Crystal & Space group & System & Method & Remark & Result \\
\hline
diamond cubic Si & Fd-3m & Pd on Si's site, charge -1, spin 1/2, about C1 symmetry, nucleus: Si with 4 Si at 2.34 to 2.36 Å, 3.85 Å from the atom with the most spin & HSE & not the lowest state that a search found; the ground state is unsure & Voronoi atomic spin population ρ 0.041 electrons; spin-up minus spin-down s occupation in the atom's PAW sphere 0.003 electrons; site-projected net spin of p character (PAW sphere) 0.008 electrons; integrated d spin density inside the atomic PAW sphere 0.004 electrons \\
clean (110) facet of Mo & - & reaction nPrCOOH → C4H7O2* + H* (by C-H scission; nPrCOOH = butanoic acid), 1.12 nm² cell & r2SCAN+rVV10 & this method missed its lab check on barriers & barrier height measured from the adsorbed state 0.53 eV; saddle-point energy relative to the isolated reactants -1.53 eV \\
amorphous Si2N2O with surface coverages of 1.7 nm⁻² for NH2, 3.4 nm⁻² for OH and 3.4 nm⁻² for NH & - & reaction N-H* + Hf(NMe2)4 → N-Hf(NMe2)3* + HNMe2 (Hf(NMe2)4 = tetrakis(dimethylamido)hafnium), 1.18 nm² cell & HSE06-D3(BJ)//r2SCAN+rVV10 & r2SCAN+rVV10 missed its lab check on barriers; crowded by its periodic images; its edge-sharing tetrahedra may be unusually reactive; one patch of a glass that a learned potential made; the adsorbed molecule has a nearly broken bond; the saddle may be that of another motion; the slab has a lower form & barrier height measured from the adsorbed state 0.35 eV \\
amorphous phase of InGaZnO4 (3 K/ps quench) & - & interstitial H (charge 0; as H on metal; nearest metals Zn at 1.8 Å, Ga at 2.7 Å, Zn at 2.8 Å, Ga at 3.1 Å and Ga at 3.2 Å) & r²SCAN & not checked against measurements; a learned potential made the glass; this form is never the stable one in HSE06 & In, Ga and H hyperfine-induced ESR width (SD of the full spectrum about its centre) 20.9 mT; second-moment width √M2 of the full In, Ga and H ESR hyperfine envelope omitting the nucleus with the largest share of M2 3.0 mT; spin-density participation ratio normalised to a cell of about 170 atoms 0.024 \\